We ran HSE06 on Rh on Ga's site in β-Ga2O3 (C2/m) (on the Ga site with 6 O neighbours at a mean 2.00 Å, net spin 1 μB at charge +1 and 0 μB at charge 0) (remark: the host also self-traps holes; such barriers missed their lab check, and real ones can be far lower) and found that its classical hole trapping barrier from configuration-coordinate potential energy curves, defect charge 0 before capture is 0.21 eV and its hole capture barrier from Marcus theory (initial charge state 0) is 0.19 eV.
When the complex formed by a lithium-on-zinc substitution and a nitrogen-on-oxygen substitution (LiZn–NO) in InGaZnO4 (IGZO) (P2/m) (with an ordered cation distribution, O site with local environment 2 Ga + 2 Zn, mean neighbour distance 1.99 Å, net spin moment 1 μB when the charge is +3 and 2 μB when it is +2, in a metastable geometry when it is +2) is calculated with DD-r2SCAN (remark: one charge is never the lowest (negative U); such barriers missed their lab check, and real ones can be far lower), the classical hole trapping barrier from configuration-coordinate potential energy curves, defect charge +2 before capture is 0.43 eV.
When a platinum-on-aluminum substitution (PtAl) in sapphire (aluminium oxide) (net spin moment: 0 μB for charge +1, 1 μB for charge 0) is calculated with HISS (remark: from an extrapolated curve; such barriers missed their lab check, and real ones can be far lower), the classical activation energy for electron capture at charge +1, from the CC diagram is 1.42 eV.
We ran r²SCAN on the complex formed by a sulfur-on-carbon substitution and a native carbon interstitial (S_C–C_i) in 4H-silicon carbide (C(h) site, total magnetization 0 μ_B (q = 0) and 1 μ_B (q = -1)) (remark: it has rearranged away from the named sites; such barriers missed their lab check, and real ones can be far lower) and found that its classical activation energy for electron capture at charge 0, from the CC diagram is 0.07 eV.
When a gallium-on-zirconium substitution (GaZr) in monoclinic zirconium oxide (overall spin moment 2 μB when the defect charge is +1, 1 μB when it is 0, metastable arrangement when it is 0) is calculated with HISS (remark: the same atoms are lower as another defect; the host also self-traps holes; from an extrapolated curve; such barriers missed their lab check, and real ones can be far lower), the classical hole trapping barrier from configuration-coordinate potential energy curves, defect charge 0 before capture is 0.03 eV and the hole capture barrier from Marcus theory (initial charge state 0) is 0.03 eV.
When the complex formed by a magnesium-on-hafnium substitution and hydrogen in an interstitial position (Mg_Hf–H_i) in HfZrO4 (HZO) (Pc) (overall spin moment 1 μB when the defect charge is 0, 0 μB when it is -1, metastable arrangement when it is 0) is calculated with HISS (remark: one charge is never the lowest (negative U); the carrier changes its orbital on the way; the host also self-traps holes; from an extrapolated curve; such barriers missed their lab check, and real ones can be far lower), the classical hole trapping barrier from configuration-coordinate potential energy curves, defect charge -1 before capture is 0.04 eV.
We ran HSE06 on a silicon-on-hafnium substitution (SiHf) in ferroelectric orthorhombic hafnium dioxide (net spin moment: 1 μB for charge -1, 0 μB for charge -2) (remark: such barriers missed their lab check, and real ones can be far lower) and found that its classical activation energy for electron capture at charge -1, from the CC diagram is 0.00 eV and its electron capture barrier from Marcus theory (initial charge state -1) is 0.01 eV.
We ran DD-r2SCAN on a native oxygen interstitial (O_i) in rutile stannic oxide (P4_2/mnm) (net spin moment: 1 μB for charge +1, 0 μB for charge 0) (remark: the carrier changes its orbital on the way; from an extrapolated curve; such barriers missed their lab check, and real ones can be far lower) and found that its classical hole trapping barrier from configuration-coordinate potential energy curves, defect charge 0 before capture is 0.00 eV.
When Ag on Al's site in wurtzite AlN (P63mc) (net spin 1 μB at charge -1 and 0 μB at charge -2) is calculated with HISS (remark: from an extrapolated curve; such barriers missed their lab check, and real ones can be far lower), the classical hole trapping barrier from configuration-coordinate potential energy curves, defect charge -2 before capture is 1.35 eV.
When Ge on Si's site next to interstitial F in diamond cubic Si (Fd-3m) (net spin 1 μB at charge 0 and 0 μB at charge -1, in a metastable form at charge -1) is calculated with HISS (remark: one charge is never the lowest (negative U); it has rearranged away from the named sites; the pair isn't bound at some charges; one charge would lose its carrier to a band; such barriers missed their lab check, and real ones can be far lower), the classical activation energy for electron capture at charge 0, from the CC diagram is 0.09 eV and the electron capture barrier from Marcus theory (initial charge state 0) is 0.09 eV.
We ran HSE06 on the complex formed by a calcium-on-gallium substitution and a phosphorus-on-nitrogen substitution (CaGa–PN) in GaN (gallium(III) nitride) (overall spin moment 0 μB when the defect charge is +3, 1 μB when it is +2, metastable arrangement when it is +3) (remark: it has rearranged away from the named sites; one charge is never the lowest (negative U); the same atoms are lower as another defect; such barriers missed their lab check, and real ones can be far lower) and found that its classical hole trapping barrier from configuration-coordinate potential energy curves, defect charge +2 before capture is 0.08 eV and its hole capture barrier from Marcus theory (initial charge state +2) is 0.08 eV.
When a silicon-on-yttrium substitution (SiY) in bixbyite yttrium(III) oxide (6-coordinate Y site, mean Y–O bond length 2.28 Å, spin-only moments 0 μB (charge +1) and 1 μB (charge 0)) is calculated with r²SCAN (remark: one charge is never the lowest (negative U); from an extrapolated curve; such barriers missed their lab check, and real ones can be far lower), the classical activation energy for electron capture at charge +1, from the CC diagram is 0.05 eV and the electron capture barrier from Marcus theory (initial charge state +1) is 0.05 eV.
We ran HSE06 on a rhodium-on-magnesium substitution (RhMg) in MgO (magnesia) (net spin moment: 1 μB for charge 0, 2 μB for charge -1) (remark: the carrier changes its orbital on the way; from an extrapolated curve; such barriers missed their lab check, and real ones can be far lower) and found that its classical hole trapping barrier from configuration-coordinate potential energy curves, defect charge -1 before capture is 1.41 eV.
We ran r²SCAN on a boron-on-beryllium substitution (BBe) in wurtzite beryllia (P6_3mc) (net spin moment: 1 μB for charge 0, 0 μB for charge -1) (remark: one charge is never the lowest (negative U); such barriers missed their lab check, and real ones can be far lower) and found that its classical activation energy for electron capture at charge 0, from the CC diagram is 0.00 eV, its electron capture barrier from Marcus theory (initial charge state 0) is 0.00 eV, its classical hole trapping barrier from configuration-coordinate potential energy curves, defect charge -1 before capture is 2.08 eV and its hole capture barrier from Marcus theory (initial charge state -1) is 1.29 eV.
When Ta on Cd's site in zinc-blende CdTe (F-43m) (net spin 0 μB at charge +3 and 1 μB at charge +2) is calculated with HSE06 (remark: from an extrapolated curve; such barriers missed their lab check, and real ones can be far lower), the classical activation energy for electron capture at charge +3, from the CC diagram is 0.80 eV.
When a nickel-on-lanthanum substitution (NiLa) in hexagonal lanthanum(III) oxide (P-3m1) (overall spin moment 2 μB when the defect charge is -1, 1 μB when it is -2, metastable arrangement when it is -1) is calculated with r²SCAN (remark: it has rearranged away from the named sites; the host also self-traps holes; such barriers missed their lab check, and real ones can be far lower), the classical hole trapping barrier from configuration-coordinate potential energy curves, defect charge -2 before capture is 0.60 eV and the hole capture barrier from Marcus theory (initial charge state -2) is 0.49 eV.
We ran HSE06 on Hg on Ge's site in rutile GeO2 (P42/mnm) (net spin 1 μB at charge -1 and 0 μB at charge -2) (remark: such barriers missed their lab check, and real ones can be far lower) and found that its classical activation energy for electron capture at charge -1, from the CC diagram is 0.04 eV, its electron capture barrier from Marcus theory (initial charge state -1) is 0.05 eV and its hole capture barrier from Marcus theory (initial charge state -2) is 0.58 eV.
When the complex formed by a gallium-on-indium substitution and a vacant indium site (GaIn–VIn) in bixbyite indium sesquioxide (In sites: CN = 6 to O, d_avg = 2.19 Å, and CN = 6 to O, d_avg = 2.19 Å, M = 0 μB (q = -1), 1 μB (q = -2), metastable at q = -1) is calculated with HISS (remark: a lower electronic state was found; one charge is never the lowest (negative U); one vibration describes it poorly; the host also self-traps holes; such barriers missed their lab check, and real ones can be far lower), the classical hole trapping barrier from configuration-coordinate potential energy curves, defect charge -2 before capture is 0.27 eV.